| Formula | Space group | System | Theory | Remark | Result |
|---|---|---|---|---|---|
| gaseous GeH3(NEt2) | - | name: (diethylamino)germane | binary-encounter-Bethe (BEB) theory on G0W0 levels//ωB97X-D3(BJ) | not checked against measurements | total electron impact ionisation cross-section at 70 eV 19.0 Å²; total electron impact ionisation cross-section at 100 eV 18.3 Å²; total electron impact ionisation cross-section at 200 eV 14.2 Å²; total electron impact ionisation cross-section at 500 eV 8.19 Å²; total electron impact ionisation cross-section at 1000 eV 4.92 Å² |
| zinc-blende GaP | F-43m | Hf on Ga's site, net spin 1 μB at charge 0 and 2 μB at charge -1 | r2SCAN | such values missed their lab check | full width at half maximum of the emission band at 0 K for hole capture at charge -1 0.10 eV |
| diamond cubic elemental silicon | Fd3̄m, cubic | complex formed by Te at a substitutional site and Zn at a substitutional site, charge 0, atom: Te with 3 Si at 2.59 Å and 1 Zn at 2.67 Å, part of the defect | PBEsol ΔSCF on r2SCAN geometries | such values missed their lab check, which had only other elements; one k-point can split like atoms by about 0.3 eV | ΔE_B(Te 3d) relative to Te_Si (q = +2) -0.92 eV |
| calcium difluoride | Fm3̄m, cubic | complex formed by a Na substitutional on Ca and an O substitutional on F, charge +2, Cs symmetry, local vibrational mode: the 2nd highest of 2 | RPBE at r2SCAN's lattice | the structure may be metastable in r2SCAN; the structure changed as it relaxed | harmonic mode frequency ω (72-site supercell, Brillouin zone sampled at one point) 554 cm-1 |
| amorphous indium zinc oxide with an atomic In:Zn ratio of 1:3 | - | O atom (bonded to 3 In and 1 Zn at 2.07 to 2.45 Å), defect-free, quenched sample 7 | HSE06 on r2SCAN geometries | such values missed their lab check; a learned potential made the glass | ¹⁷O quadrupole coupling constant (C_Q) 4.49 MHz |
| clean (101̄0) facet of AlN | - | ordered monolayer of the thiol C7H8S (R-SH → RS* + H*, R = benzyl, H* on a surface anion), 2.59 molecules per nm², 2 per cell | optB88-vdW on rev-vdW-DF2 geometries | this kind of calculation missed its lab check; such changes were mostly too negative | ΔΦ (vacuum level shift, no band bending) -0.90 eV |
| transition state of the gas-phase protolysis Ru(CH3)Cp(CO)2 + N2H4 → Ru(NH2NH)(CH3)(CO)2 + CpH | - | singlet path | ωB97X-D3(BJ) | - | length of the developing hydrogen–carbon bond 1.35 Å; H–C Mayer bond order (forming bond) 0.56 |
| cleavage of SiHCl₃* into SiHCl₂* and Cl* on CsCl-structured RuSi(110) with Ru/Si termination and 7.2 preadsorbed Cl per nm² | - | 0.97 nm² cell | RPBE//rev-vdW-DF2 | the layer rearranges into a higher form than its reference, and a lower one may exist; an adsorbed state may be short-lived; the surface itself rearranges; DFT didn't follow the whole path | transition-state energy relative to the separately adsorbed products 1.10 eV |
| ZrSiO4 | I41/amd | vacancy of O next to interstitial H, charge -3, atom: O with 1 Si at 1.58 Å and 1 Zr at 2.00 Å, 4.3 Å from the defect | r2SCAN ΔSCF | such values missed their lab check | O 1s core-level shift (CLS) referenced to the ideal bulk crystal -1.45 eV; initial-state term of ΔE_B(O 1s) (defective minus perfect crystal) -1.49 eV; ΔE_B(O 1s) due to final-state effects (vs. the pristine host) 0.04 eV |
| H-covered Ge(110) with one adatom bound to each topmost Ge | - | etch step (*Ge)(*GeH)2GeH + CF2(g) → (*Ge)(*GeH)GeH-CF2-*GeH (CF2 inserting into the Ge-Ge chain bond), 1.36 nm² cell | r2SCAN+rVV10 | - | dipole change Δμ per cell along the outward surface normal (TS minus starting surface) -0.02 e Å; Hirshfeld charge of the reacting C in the TS 0.11 e; shift in the cell's outward dipole moment in the adsorbed-product state, referenced to the surface before the step -0.25 e Å |
| freestanding (001)-oriented monoclinic Hf₀.₅Zr₀.₅O₂ (P21/c) thin film with a thickness of 6 cation layers | - | Hf and Zr in alternate planes, 2×1 cell, bare, doped with 2 Nd for Hf and 1 O vacancy per 53 Å² cell, dopants in the second cation layer at the face with the lower vacuum level before doping | r2SCAN+rVV10 | not checked against measurements; the doped film is only metastable; includes a move of the O vacancy to the surface | average effective coordination number of Nd 6.7; average length of the bonds formed by neodymium 2.406 Å; mean net atomic charge of Nd from Bader analysis 2.15 e; nearest-neighbor Nd–Nd distance 3.55 Å; min. V_O–Nd spacing 3.56 Å; average change in host bond vectors far from the dopant sites 0.05 Å |
| the gas-phase protolysis GeH4 + CH3SH → GeH3SCH3 + H2 | - | - | ωB97X-D3(BJ) | - | Δ‡S at 298 K and 1 bar (singlet PES, referenced to separated reactants) -131.6 J/(mol K); ΔZPVE from the separated reactants to the singlet TS -4.1 kJ/mol |
| atomic H on H-precovered Ru(101̄5) (11.8 H/nm²) | - | 1.69 nm² cell | RPBE//rev-vdW-DF2 | the same calculation in rev-vdW-DF2 missed its lab check on clean surfaces; the clean surface's cell may differ in width | shift in adsorption energy vs. the clean surface (positive if weaker) 0.38 eV |
| beta-trisilicon tetranitride | - | Tc substitutional on Si, net spin 1 μB at charge +2 and 2 μB at charge +1 | r2SCAN | one charge would lose its carrier to a band; from an extrapolated curve; such barriers missed their lab check, and real ones can be far lower | nonradiative hole capture barrier in the Marcus approximation, charge state +1 before capture 0.22 eV |
| hexagonal lanthanum(III) oxide | - | vanadium substitutional on La, net spin 0 μB at charge +2 and 1 μB at charge +1 | HSE06 | the host also self-traps holes; such values missed their lab check | full width at half maximum of the emission band at 0 K for hole capture at charge +1 0.53 eV |
| vertical stack of monolayer PtSe₂ (top) and polar monolayer CuBiP₂S₆ (bottom) | - | √3×√3 on 1×1 cells, rotated by 30°, the polar layer strained to fit, the polar layer's dipole towards PtSe2, which lies on its side with the Cu | HSE06 on r2SCAN+rVV10 geometries | not checked against measurements | valence band maximum relative to the vacuum above (at 0.24 of the way from Γ to K in the supercell's folded zone) -6.103 eV; wavefunction weight on layer 1 from the bottom at the valence band edge E_v 20 %; wavefunction weight on layer 2 from the bottom at the valence band edge E_v 80 %; conduction band minimum relative to the vacuum above (at 0.71 of the way from Γ to K in the supercell's folded zone) -4.162 eV; projected weight of the lowest-energy conduction band state on layer 1 from the bottom 6 %; projected weight of the lowest-energy conduction band state on layer 2 from the bottom 94 % |
| vertical stack of monolayer GaS (top) and polar monolayer CuBiP₂S₆ (bottom) | - | √3×√3 on 1×1 cells, rotated by 30°, the polar layer strained to fit, the polar layer's dipole away from GaS, which lies on its side without the Cu | rev-vdW-DF2 | not checked against measurements | valence band edge referenced to the upper vacuum level -6.266 eV; E_CBM w.r.t. the vacuum above the top surface -4.312 eV |
| vacancy on an O site with F incorporated, near the interface of Al₂O₃ on GaAs(001) with Ga termination | - | 0.1 Å into the amorphous Al2O3 from interface 1, the upper cation-terminated (001) face of GaAs against Al2O3 | HISS | one site in one model; includes a wider rearrangement of the stack; a lower structure may be missing; not checked against measurements | fluorine binding energy referenced to the free atom (Fermi energy at the GaAs valence-band maximum, positive if favourable) 3.73 eV; E_bind(F) (isolated-atom reference, exothermic positive, E_F at midgap of GaAs) 4.54 eV |
| hydroxyl-terminated α-Al₂O₃(0001) (15.3 μ-OH/nm²) | - | gain peak (mostly the O-H stretch of OH bonded to two Al) in the infrared difference spectrum (after less before, reacting groups only, field normal to the surface, 20 cm-1 line width) of the step O-H* + O-SiMe2(NMe2)* → (O)2SiMe2* + HNMe2 (earlier: SiMe2(NMe2)2 binds at O-H and loses NMe2 as HNMe2), 1.4 nm² cell | r2SCAN+rVV10 | not checked against measurements; the product may have lower forms | IR intensity gain per cell, expressed as a single line of equal peak height 5.1 km/mol |
| monoclinic zirconium oxide | - | complex formed by a Cl substitutional on O and a Ta substitutional on Zr, charge +1, spin 1/2, on the O site with 3 Zr at a mean 2.09 Å, about C1 symmetry, nucleus: Zr with 7 O at 2.05 to 2.26 Å, 3.49 Å from the atom with the most spin | PBEsol on HSE06 geometries | - | site spin magnetisation (Voronoi-cell integration) 0.014 electrons |
| amorphous In-Zn oxide (In:Zn = 5:1) | - | O atom (bonded to 4 In; 3.58 Å from the defect) at an O vacancy (charge +2; the missing O was bonded to 3 In; nearest metals In at 1.9 Å, In at 2.0 Å, In at 2.2 Å, In at 3.7 Å and In at 3.9 Å) | r2SCAN | such values missed their lab check; a learned potential made the glass | ¹⁷O quadrupole coupling constant (C_Q) -2.23 MHz; EFG tensor asymmetry 0.75 |
| hafnium disilicide | Cmcm, orthorhombic | free-standing 1.89 nm thick (110) film, 32 atomic layers, both faces Si-terminated and cut 0.38 Å above the next Si layer | r2SCAN | - | relaxed interlayer distance between layers 1 and 2 from the top 0.297 Å; relaxed interlayer distance between layers 2 and 3 from the top 0.950 Å; relaxed interlayer distance between layers 3 and 4 from the top 0.383 Å |
| isolated slab with 4 metal-atom layers built from bulk P42/nmc Hf₀.₅Zr₀.₅O₂ in the (001) orientation | - | indexed on a 3.6 × 3.6 × 5.2 Å cell, Hf and Zr in alternate planes, with 2 H2O taken up on each face per 26 Å² cell | one-shot HSE06 on r2SCAN+rVV10 orbitals and geometries | the same calculation in r2SCAN+rVV10 missed its lab check; the bare film is only metastable; it may have no barrier to the lower form; only metastable | adsorption energy per H₂O relative to the bare film (negative if favorable) -0.924 eV |
| Si on Al's site near the interface of amorphous Al2O3 on amorphous InGaZn4O7 | - | 0.5 Å into the amorphous Al2O3 from interface 1, at a site bonded to 5 O | HSE06 | one site in one model | net spin magnetic moment in charge state +1 0.00 μB; shortest interatomic distance from the Si atom to a bonded neighbour, O, charge state +1 1.638 Å; net atomic charge on the Si atom from IAO population analysis, charge state +1 1.75 e |